DFT results

We ran rVV10 on C10H10Fe (P21/c) (at 4 GPa) and found that its calculated VBM–CBM gap is 2.56 eV.
When Y5HfN6 (C2/m) (at 15 GPa) is calculated with DFT-HSE06, the calculated VBM–CBM gap is 0.00 eV.
We ran mBEEF on MgHfPtZn (P42/mmc) and found that its V/N is 16.5 Å3/atom.
We ran DFT-r2SCAN on Hg3ZnS2Se2 (Cmm2) (-3% [100] uniaxial strain) and found that its elastic strain energy is 3.579 meV/atom and its uniaxial stress (tension positive) is -1.442 GPa.
When Pd4Ag (R-3m) (+2% [11-20] uniaxial strain) is calculated with DFT-r2SCAN, the calculated VBM–CBM gap is 0.00 eV.
When HgIn4Sb4Se (R3m) is calculated with PBE0, the calculated direct band gap is 0.725 eV.
We ran DFT-r2SCAN on NaHg (R-3m) and found that its density of states within about 0.2 eV of the Fermi energy is 0.419 states/eV per atom, its mean Fermi speed is 9.494 10⁵ m/s and its total-energy difference E − E_Cmcm is 98.37 meV/atom.
When ScBiS3 (R3c) ((0001)-plane biaxial strain: +1%) is calculated with DFT-r2SCAN (remark: doubtful), the average electron effective mass is 0.82 m0.
We ran DFT-r2SCAN on PdNi3Ge2 (P3m1) (remark: doubtful: it includes the strain energy of another functional's geometry) and found that its E_form is -0.25 eV per atom.
When YTaBi2O8 (Imm2) is calculated with DFT-r2SCAN, the V/N is 14.1 Å3/atom.
We ran DFT-PBEsol on NiWSe4 (P2/c) (+0.75% uniaxial strain along [100]) and found that its density of states within about 0.4 eV of the Fermi energy is 0.625 states/eV per atom, its elastic strain energy is 0.298 meV/atom and its uniaxial stress (tension positive) is 0.689 GPa.
When S (C2/c) is calculated with r²SCAN+D3(BJ), the reciprocal of the direction-averaged inverse hole effective mass is 0.469 m0.
When Sc3Ni2Cd (P4/mmm) is calculated with DFT-PBEsol (remark: doubtful), the elastic stiffness c11 is 134.0 GPa and the elastic stiffness c12 is 83.27 GPa.
We ran PBEsol+D3 on CO2 (P42/mnm) (remark: doubtful) and found that its reciprocal of the direction-averaged inverse hole effective mass is 3.266 m0.
We ran DFT-PBEsol on SrZnO2 (P4/mmm) and found that its elastic stiffness c33 is 161.1 GPa, its elastic stiffness c44 is 40.51 GPa, its VRH Poisson's ratio is 0.273, its polycrystalline P-wave velocity is 5.765 km s⁻¹, its isotropic aggregate V_S is 3.223 km s⁻¹ and its Debye temperature from elastic constants is 447.3 K.
When MnRu4Ge3 (I4/mmm) is calculated with DFT-PBEsol, the E_form is -0.25 eV per atom.
When Ti2TaCu6 (P6/mmm) (at 1.5 gigapascals) is calculated with vdW-DF-cx, the density of states within about 0.2 eV of the Fermi energy is 0.495 states/eV per atom.
When C14H16Cl2N2O6 (P-1) (biaxially strained by +2.4% in the (100) plane, cell otherwise fixed) is calculated with HSE06+D3(BJ), the calculated VBM–CBM gap is 2.49 eV.
When CaCo2Sn2 (I4/mmm) is calculated with PBEsol+DMFT, the largest long-lived d-shell local moment in the paramagnetic state is 0.233 Bohr magnetons, the largest instantaneous d-electron local moment is 1.419 Bohr magnetons and the QP mass enhancement is 1.455.
When Hg2GeSiP4 (I-4) is calculated with DFT-PBEsol, the V/N is 21.5 Å3/atom.
When C4H4O2 (P21) ((001)-plane biaxial strain: +1%) is calculated with evGW@r²SCAN, the calculated direct band gap is 8.028 eV.
We ran vdW-DF3-opt1 on NbMoCo (P1) (remark: doubtful: it includes the strain energy of another functional's geometry) and found that its E − E(I4mm ordering) is 59.01 meV/atom.
When La2BiTe (Cmme) ((001)-plane biaxial strain: +1.5%) is calculated with DFT-HSE06, the V/N is 35.7 Å3/atom.
We ran PBEsol+SOC on BaCo2Ge (P63/mmc) and found that its density of states within about 0.2 eV of the Fermi energy is 1.329 states/eV per atom, its largest on-site spin moment is 1.149 Bohr magnetons and its magnitude of the largest atomic orbital magnetic moment is 0.048 Bohr magnetons.